DFT results

InAlP2 (P-4m2) doped with beryllium to 6.8×10²⁰ cm⁻³ (6.25% of the aluminum sites), atomically ordered alloy, neutral dopants on a regular lattice, r2SCAN cell of the dopant-free crystal, SOC off by LAK on r2SCAN geometries (remark: not checked against measurements) → height of the conduction valley at 0.21 of the Γ-to-Z distance above the conduction band minimum in the pristine host 0.137 eV, doping-induced change in the energy of the electron valley at 0.21 along the Γ→Z line above the conduction band edge -0.010 eV, ER − Ec in the undoped host 0.323 eV, change upon doping in the energy offset of the R conduction valley from the CBM -0.036 eV